Simulation summary

transition-state theory on HSE06-D3(BJ)//r2SCAN+rVV10 gives the reaction C5H7O2* + H* → Hacac at a full inhibitor layer of acetylacetone (enol) (bound by Hacac + OH* → C5H7O2* + H2O; 3.6 per nm²) on amorphous Al2O3 with 7.2 OH/nm² (surface cell area 1.11 nm²) (remark: r2SCAN+rVV10 missed its lab check on layers' densities and losses; one patch of a glass that a learned potential made; the slab has a lower form) an activation energy of the forward reaction from the local Arrhenius slope at 250 °C of 0.96 eV, a base-10 logarithm of the forward rate constant in s⁻¹ at 250 °C of 4.0 and a log10 of the backward rate constant (s⁻¹) at 250 °C of 7.4.